## Pt in Fm-3m
LDA (VWN)+SOC results
density of electronic states g(E) within roughly 0.2 eV on either side of the Fermi level: 1.529 states/eV per atom
average Fermi velocity: 4.237 10⁵ m/s

## (010) Al4TaTi surface in Amm2, 3.9 Å film
r2SCAN results
density of electronic states g(E) within roughly 0.2 eV on either side of the Fermi level: 0.536 states/eV per atom

## (11-20) BeGeAs2 surface in R3m, 5.7 Å film
PW91 results
remark: doubtful
density of electronic states g(E) within roughly 0.2 eV on either side of the Fermi level: 0.264 states/eV per atom

## rock-salt TaC in Fm-3m, (110) surface, 12.6 Å film
r²SCAN+rVV10 results
density of electronic states g(E) within roughly 0.2 eV on either side of the Fermi level: 0.369 states/eV per atom